crystal & space group & system & method & remark & result \\
\hline
RhCaGeN & P4/nmm & - & PET-OMat-S (machine-learned potential) & - & shear modulus (Hill average) 45.66 GPa; Young's modulus (Hill average) 119.6 GPa; elastic constant C11 130.7 GPa; elastic constant C12 77.78 GPa; elastic constant C13 84.27 GPa; elastic constant C33 213.0 GPa \\
GaAlTiCd & Pmmm & 3 + 3 superlattice & DFT (r2SCAN) & doubtful: differences from other cells or methods may come from unequal k-meshes, smearings or other settings & shear modulus (Hill average) 64.50 GPa; Young's modulus (Hill average) 160.5 GPa \\